Calculations on the reaction Fe(CO)5 → Fe(CO)4* + CO (neutral ligand's displacement) on α-cristobalite SiO2(101) surface with a single-silanol density of 4.9 nm⁻² (A = 1.63 nm² per surface cell) with transition-state theory on rev-vdW-DF2//r2SCAN+rVV10 (remark: not checked against measurements) yield a base-10 logarithm of the rate constant (s⁻¹) at 300 °C, with the adsorbed state as the initial state of 0.0 and a base-10 logarithm of the rate constant (s⁻¹) at 400 °C, with the adsorbed state as the initial state of 2.0.
Calculations on the etch step (*Si)2(*SiH)SiH + HCl(g) → (*Si)2SiHCl + *SiH2 (HCl breaking the Si-Si dimer bond; biaxially strained by +2%) on H/Si(100)-(2×1) with H-Si-Si-H dimers (simulation cell of 1.23 nm²) with transition-state theory on r2SCAN+rVV10 (remark: this method missed its lab check on barriers) yield a log10 of the forward rate constant (s⁻¹) at 25 °C, starting from the adsorbed reactant of -10.3 and a log10 of the forward rate constant (s⁻¹) at 250 °C, starting from the adsorbed reactant of -0.7.
With transition-state theory on HSE06-D3(BJ)//r2SCAN+rVV10 with a ωB97M-V cluster correction, we obtain for the etch step (*Ge)2(*GeH)GeF + HCl(g) → (*Ge)2GeClF + *GeH2 (HCl breaking the Ge-Ge dimer bond) on H/Ge(100)-(2×1) with H-Ge-Ge-H dimers (simulation cell of 1.28 nm²) (remark: r2SCAN+rVV10 missed its lab check on barriers) a log10 of the forward rate constant (s⁻¹) at 25 °C, starting from the adsorbed reactant of -15.7, a log10 of the forward rate constant (s⁻¹) at 250 °C, starting from the adsorbed reactant of -3.5 and a log10 of the forward rate constant (s⁻¹) at 600 °C, starting from the adsorbed reactant of 3.1.
With transition-state theory on rev-vdW-DF2//r2SCAN+rVV10, we obtain for the ligand transfer F* + AlCl(CH3)2 → Cl* + AlF(CH3)2, which hands Cl to a top Zr atom (originally bonded to 6 F) on amorphous form of ZrF4 (surface area of 1.39 nm² per cell) (remark: r2SCAN+rVV10 missed its lab check on barriers; a higher saddle may lie on the way; a lower path may exist; one site of one small amorphous model; the products lie above the transition state) a base-10 logarithm of the forward rate constant in s⁻¹ at 150 °C, with the adsorbed state as the initial state of 8.6, a base-10 logarithm of the forward rate constant in s⁻¹ at 250 °C, with the adsorbed state as the initial state of 9.6 and a base-10 logarithm of the forward rate constant in s⁻¹ at 350 °C, with the adsorbed state as the initial state of 10.3.
Calculations on the reaction CH3* + H* → CH4(g) (recombinative desorption) at two top atoms that face each other across a trough (Al-CH3 and As-H) on otherwise clean AlAs(110) (1.36 nm² cell) with transition-state theory on r2SCAN+rVV10 (remark: this method missed its lab check on barriers) yield a decimal log of the per-second rate constant for surmounting the reaction barrier at 400 °C of 4.5, a decimal log of the per-second rate constant for surmounting the reaction barrier at 550 °C of 5.9 and a decimal log of the per-second rate constant for surmounting the reaction barrier at 700 °C of 6.8.
With transition-state theory on HSE06-D3(BJ)//r2SCAN+rVV10, we obtain for the reaction N-SiH(NH2)2* + NH3 → N-Si(NH2)3* + H2 (co-reactant's ligand exchange; following N-H* + SiH2Cl2 → N-SiH2Cl* + HCl and then N-SiH2Cl* + NH3 → N-SiH2(NH2)* + HCl and then N-SiH2(NH2)* + NH3 → N-SiH(NH2)2* + H2; the grafted Si is bonded to one NH of the surface) on β-Si3N4(0001) with 6.0 NH2 and 6.0 NH per nm² (1.50 nm² cell) (remark: r2SCAN+rVV10 missed its lab check on barriers; a higher saddle may lie on the way) a log_10 k(300 °C) for barrier crossing by the adsorbed reactant (k in s⁻¹) of -2.8 and a log_10 k(400 °C) for barrier crossing by the adsorbed reactant (k in s⁻¹) of -0.8.
With transition-state theory on HSE06-D3(BJ)//r2SCAN+rVV10 with a ωB97M-V cluster correction, we obtain for the reaction F* + H* → HF(g) (recombinative desorption) at two neighbouring top atoms (C-F and C-H) on otherwise H-passivated 4H-SiC (000-1) surface (in-plane supercell area of 0.98 nm²) (remark: r2SCAN+rVV10 missed its lab check on barriers; a spin crossing wasn't calculated; its electronic state is in doubt) a decimal log of the per-second rate constant for surmounting the reaction barrier at 1100 °C of 2.4, a decimal log of the per-second rate constant for surmounting the reaction barrier at 1350 °C of 4.4 and a decimal log of the per-second rate constant for surmounting the reaction barrier at 1600 °C of 5.8.
Calculations on the reaction OH* + H* → O* + H2(g) (elimination from an adsorbed fragment; the group's H leaves with the other site's H, and its O atom bonds to that site) at two bonded surface atoms (Ga-OH and N-H) on otherwise uncovered (10-10) surface of GaN (A = 1.32 nm² per surface cell) with transition-state theory on r2SCAN+rVV10 (remark: not checked against measurements) yield a log10 of k in 1/s for the activated step at a temperature of 700 °C of -11.0, a log10 of k in 1/s for the activated step at a temperature of 900 °C of -6.9 and a log10 of k in 1/s for the activated step at a temperature of 1100 °C of -4.1.